First-principles data

According to r2SCAN, a P(O) center in baddeleyite-type HfO2 (on the O site with 3 Hf neighbours at a mean 2.08 Å, net spin 0 μB at charge +1 and 1 μB at charge 0) (remark: it has rearranged away from the named sites; one charge is never the lowest (negative U); this method missed its lab check) has a (+1/0) level relative to the valence band maximum of 2.79 eV and a (+1/0) level's depth below the conduction band minimum of 1.79 eV.